formula; symmetry; method; formation energy [eV atom⁻¹]
trigonal ZrWAg₂S₄; P3m1, No. 156; PBE+D3(BJ); -0.71